Calculated properties

[rev-vdW-DF2] molybdenum diphosphide in C2/m, No. 12, +2.4% [001] uniaxial strain: electronic density of states near the Fermi level (within about 0.2 eV) = 0.233 states/eV per atom